Task: estimate the HSE06 result for monoclinic sodium thallium osmium oxide (Na2Tl3OsO6) (No. 12).
Answer: calculated least direct gap 0.16 eV

Q: What does r2SCAN give for orthorhombic Ba-Ca-Zn compound Ba2Ca3Zn2 (No. 65)?
A: The states at the Fermi level per eV per atom of its element (Ba 5d) is 1.13, the states at the Fermi level per eV per atom of its element (Ca 3d) is 0.80 and the states at the Fermi level per eV per atom of its element (Zn 3d) is 0.006.

Task: estimate the r2SCAN result for orthorhombic Ag-Zn-Sn compound Ag14ZnSn (No. 38).
Answer: electrons per atom (filled shells, Sn 5p) 3.3 and band centre from the Fermi level (filled shells, Sn 5p) -3.63 eV

Task: estimate the r2SCAN result for rhombohedral Pt-Ag compound Pt7Ag6 (No. 166).
Answer: electrons per atom (filled shells, Pt 5d) 9.0, band centre from the Fermi level (filled shells, Pt 5d) -3.12 eV, electrons per atom (filled shells, Ag 4d) 9.9 and band centre from the Fermi level (filled shells, Ag 4d) -4.22 eV